Simulation summary

Calculations on a chlorine dopant on an oxygen site next to an interstitial hydrogen atom in baddeleyite (ZrO2) (charge -1, spin 1/2, on the O site with 3 Zr at a mean 2.09 Å, about C1 symmetry, nucleus: Zr with 7 O at 2.05 to 2.34 Å and 1 Cl at 3.28 Å, 4.02 Å from the atom with the most spin) with PBEsol on HSE06 geometries (remark: hardly checked against measurements for such a metal; much of the isotropic part may be the PAW potential's error; the isotropic part is numerically unsure by about 3 MHz; the orbital term is left out, and may be large; the isotropic part lacks core polarization) yield an isotropic ⁹¹Zr hyperfine coupling a of 5.24 MHz.

With PBEsol on HSE06 geometries, we obtain for a magnesium dopant on a hafnium site next to a silicon dopant on a hafnium site in ordered Hf0.5Zr0.5O2 in Pc (polar orthorhombic phase, Hf and Zr in alternate (001) planes, charge -1, spin 1/2, about C1 symmetry, nucleus: Zr with 7 O at 2.10 to 2.22 Å, 2.15 Å from the atom with the most spin) (remark: this charge is never the stable one; the isotropic part is numerically unsure by about 3 MHz; the isotropic part lacks core polarization) an isotropic ⁹¹Zr hyperfine coupling a of 7.26 MHz.